DFT results

AlSiGeTaO8 in I-4m2, tetragonal by LDA → electron effective mass 0.92 m_e